Simulation summary

Within GGA-PBEsol, ordered RbCl₀.₂I₀.₈ [Immm, No. 71] is found to have a mean electronic relative permittivity of 2.792 and a long-wavelength refractive index (mean over directions) of 1.671.
Mg₂CdHgSe₄ [I4̄2m, No. 121] was studied in r2SCAN meta-GGA, where its mean electronic relative permittivity equals 5.866 and its long-wavelength refractive index (mean over directions) equals 2.422.
Within GGA-PBEsol, Sc₃YO₆ [R3̄, No. 148] is found to have a mean electronic relative permittivity of 4.556, a long-wavelength refractive index (mean over directions) of 2.135 and a birefringence (extraordinary less ordinary index) of 0.018.
Within GGA-PBEsol, MgBiS₂Br [C2/m, No. 12] is found to have a mean electronic relative permittivity of 7.482 and a long-wavelength refractive index (mean over directions) of 2.735.
Within N12, SrPtO₃ [Cmcm, No. 63] (remark: doubtful) is found to have a mean electronic relative permittivity of 7.278 and a long-wavelength refractive index (mean over directions) of 2.698.
Cs₄ZnP₂ [R3̄m, No. 166] (+1.6% biaxial strain in the (0001) plane) was studied in GGA-PBEsol (remark: doubtful), where its mean electronic relative permittivity equals 5.248 and its long-wavelength refractive index (mean over directions) equals 2.291.
InGa5ScP7 [R3m] was studied in GGA-PBEsol (remark: doubtful), where its mean electronic relative permittivity equals 10.87 and its long-wavelength refractive index (mean over directions) equals 3.296.
Within EV93, LaLiO₂ [P6₃/mmc, No. 194] is found to have a mean electronic relative permittivity of 3.369, a long-wavelength refractive index (mean over directions) of 1.836 and a birefringence (extraordinary less ordinary index) of -0.264.